{"formula": "2×1-reconstructed Si(100) with both atoms of each dimer terminated by one H apiece", "case": "reaction Si-H* + Mo(C6H6)2 → Si-Mo(C6H6)(C6H6·H)*, 1.18 nm² cell", "xc": "rev-vdW-DF2//r2SCAN+rVV10", "remark": "r2SCAN+rVV10 missed its lab check on barriers; a lower path may exist", "activation barrier relative to the adsorbed state [eV]": 2.08}
{"formula": "amorphous SiO2 with 4.1 OH per nm²", "case": "reaction O-SiH(NMe2)2* → O-SiH(NMeCH2)* + HNMe2 (hydrogen transfer between ligands; following O-H* + SiH(NMe2)3 → O-SiH(NMe2)2* + HNMe2; the grafted Si is bonded to one O of the surface), 1.45 nm² cell", "xc": "r2SCAN+rVV10", "remark": "not checked against measurements; one patch of a glass that a learned potential made", "reaction barrier [eV]": 2.54}